formula, symmetry, functional, result
Fr2SeS2, Cmc21, r2SCAN+D3(BJ)-ATM+SOC, directionally averaged hole effective mass (harmonic mean) 2.914 m_e; enthalpy of mixing ΔH_mix from the Cmc21 end members Fr2Se3 and Fr2S3 -2.759 meV per atom
cesium gold iodide (Cs2AuI), Fm-3m, LDA (VWN), directionally averaged hole effective mass (harmonic mean) 1.109 m_e